DFT results

Q: What does dielectric-dependent r²SCAN hybrid on r²SCAN geometries give for interstitial He at the C core of the Frank partial of vacancy type in SiC (space group P63mc) (4H polytype, Burgers vector 1/4[0001], line along ⟨11-20⟩, fault plane (0001), lowest core structure found, one defect per 12.3 Å of line) (remark: the same calculation in r2SCAN missed its lab check in Si; the clean core has a lower form, which was corrected for; the core shifts or is rebuilt, so it depends on the defects' spacing)?
A: The binding energy to the dislocation (positive if they attract, charge 0) is 0.62 eV.

Q: What does HSE06 on r²SCAN geometries give for Ga-site Al at the 90° As-core Shockley partial in GaAs (space group F-43m) (Burgers vector 1/6⟨112⟩, line along ⟨110⟩, glide plane (111), core structure: glide set, with the double-period reconstruction, one defect per 16.0 Å of line) (remark: the same calculation in r2SCAN missed its lab check in Si; only the best place tried, as it's hardly bound or is repelled)?
A: The binding energy to the dislocation (positive if they attract, charge 0) is 0.01 eV.